Crystal & Symmetry & Functional & Elastic stiffness c44 [GPa] & Voigt-Reuss-Hill Poisson ratio ν_VRH \\
\hline
tetragonal W2RuAg & P4/mmm & PET-OMat-S (machine-learned potential) & 143.5 & 0.316 \\